- potassium rubidium bismuth chloride K₂RbBiCl₆ in Fm-3m, #225: PBEsol hole eff. mass (directional harmonic avg.) 1.007 m_e
- In5Al2N7 in C2, -0.8% biaxial strain in the (001) plane: rev-vdW-DF2 (remark: doubtful) hole eff. mass (directional harmonic avg.) 0.244 m_e
- LiAsNF in R3m: PBE+D3(BJ) hole eff. mass (directional harmonic avg.) 1.460 m_e
- Sc4InN5 in R-3m: PBE hole eff. mass (directional harmonic avg.) 0.398 m_e